Computed values

one H2O molecule on an unsupported monolayer of h-BN perforated by an N-centred four-atom vacancy cluster with 6 singly H-capped rim atoms, at the penetration transition state
functional: r²SCAN+rVV10
guest harmonic frequency ω (highest mode, sheet held rigid): 3780 cm⁻¹
guest harmonic frequency ω (mode 2 in descending order, sheet held rigid): 3561 cm⁻¹
harmonic wavenumber ν̃ of the 3rd highest guest mode (rigid sheet): 1620 cm⁻¹
4th highest normal-mode frequency of the guest in the harmonic, frozen-sheet approximation: 757 cm⁻¹
5th highest normal-mode frequency of the guest in the harmonic, frozen-sheet approximation: 501 cm⁻¹
6th highest normal-mode frequency of the guest in the harmonic, frozen-sheet approximation: 386 cm⁻¹